Computed values

DFT (PBE) run on HfZrO4 in Pmmn (remark: doubtful: it includes the strain energy of another functional's geometry) finished: heat of formation = -3.5 eV/atom